First-principles data

- (111) face of bare nickel, ordered monolayer of the carboxylic acid C13H10O2 (R-COOH → RCOO* + ½ H2, R = biphenyl-4-yl), areal density 4.81 nm⁻², 2-molecule supercell: rev-vdW-DF2 (remark: not checked against measurements; uncertain by about 0.2 μB) change in spin moment of the ferromagnetic slab upon adsorption 0.2 μB per molecule
- (0001) face of bare cobalt, ordered monolayer of the phosphonic acid C10H6F17O3P (R-PO(OH)2 → RPO3H* + ½ H2, R = 1H,1H,2H,2H-perfluorodecyl), areal density 2.72 nm⁻², 1-molecule supercell: BEEF-vdW on rev-vdW-DF2 geometries (remark: not checked against measurements; uncertain by about 0.2 μB) change in spin moment of the ferromagnetic slab upon adsorption 0.1 μB per molecule